Q: What does harmonic transition-state theory on RPBE//rev-vdW-DF2 give for the reaction Ir(C2H4)2(Cp)* + O* → Ir(cyclo[CCHCHCHCH])(C2H4)2* + OH* on Ir(111) precovered with 7.4 O per nm² (1.61 nm² cell) (remark: may be too fast, as any rise to the separated fragments isn't counted)?
A: The log10 of the forward rate constant in s⁻¹ (200 °C, per site at unit coverages) is 6.5, the log10 of the forward rate constant in s⁻¹ (300 °C, per site at unit coverages) is 7.8 and the log10 of the forward rate constant in s⁻¹ (400 °C, per site at unit coverages) is 8.7.